DFT results

According to optB88-vdW, tetragonal InScN2 (P4/mmm, tetragonal) ([001] axis strained uniaxially by -0.75%) has an average volume per atom of 12.4 Å3/atom. At the vdW-DF-cx level, rhombohedral TiZrGe2 (R-3m, rhombohedral) shows an average volume per atom of 18.7 Å3/atom. At the PBE+D3(BJ) level, hexagonal NbPBr (P-6m2, hexagonal) (+1.5% (0001) biaxial strain) shows an average volume per atom of 19.7 Å3/atom. According to rev-vdW-DF2, rhombohedral Sc2GeTe4 (R3m, rhombohedral) has an average volume per atom of 28.9 Å3/atom. According to DFT-PBE, hexagonal Cu6RhIr (P-6m2, hexagonal) (at a pressure of 4 GPa) has an average volume per atom of 12.4 Å3/atom. According to GFN1-xTB (tight binding), Ge5Sn (P3m1) has an average volume per atom of 25.6 Å3/atom. According to DFT-PBEsol, Ba8Sb4OH2 (I4/mmm) has an average volume per atom of 32.9 Å3/atom. According to DFT (LDA), Pb5Sn2S5Se2 (R3m) (+3% biaxial strain in the (10-10) plane) has an average volume per atom of 25.7 Å3/atom. At the r²SCAN+D3(BJ) level, trigonal WTiS2Te2 (P3m1, trigonal) shows an average volume per atom of 22.2 Å3/atom. According to GFN1-xTB (tight binding), monoclinic AlGa2PAs2 (Pm, monoclinic) (+1% (001) biaxial strain) has an average volume per atom of 23.1 Å3/atom. According to DFT-r2SCAN, Ag2Sb8O21 (C2/m) has an average volume per atom of 11.5 Å3/atom. According to DFT-PBE, Pb2Si3C3Sn2 (R3m) has an average volume per atom of 19.2 Å3/atom.